Task: estimate the r2SCAN+rVV10 result for Ti$_2$NbMoS$_8$ in Pmm2, #25 ([100] axis strained uniaxially by +1%).
Answer: near-Fermi-level density of states (DOS, window half-width ≈ 0.4 eV) 0.382 states/eV per atom, E$_{strain}$ 0.866 meV/atom and stress along the uniaxial loading direction (positive for tension) 1.624 GPa

Q: What does LDA give for MnGa$_2$Al$_6$ in P-62c, #190?
A: The near-Fermi-level density of states (DOS, window half-width ≈ 0.4 eV) is 0.318 states/eV per atom.